| compound | symmetry | method | remark | net magnetization [μ_B/atom] |
|---|---|---|---|---|
| Ca2Mo3O8 | P63mc | r²SCAN | - | 0.0 |
| triclinic CsFeBr₄ | P1̄ | r2SCAN+rVV10 | - | 0.0 |
| orthorhombic Ti₃Fe₂NiGe₃ | Amm2 | r²SCAN | - | 0.0 |
| monoclinic indium(III) telluride | P2₁/c | r2SCAN+rVV10 | - | 0.0 |
| cubic NbV₂ | Fd3̄m | GGA-PBE | - | 0.0 |
| Rb2NiAs2 | Cmcm | r²SCAN | - | 0.0 |
| cubic SrLaZnTaO₆ | F4̄3m | r²SCAN | - | 0.0 |
| K2NiOsO6 | Fm-3m | r2SCAN+rVV10 | - | 0.0 |
| monoclinic Na₂AgGdBr₆ | C2 | r2SCAN+rVV10 | the magnetic order is undecided | 0.7 |
| LuTeBr | P4/mmm | r2SCAN+rVV10 | - | 0.0 |
| BaCd2Sn2 | I4/mmm | r²SCAN | - | 0.0 |
| monoclinic BaErFe₄O₇ | C2 | r2SCAN+U | 4f moments left out | 0.0 |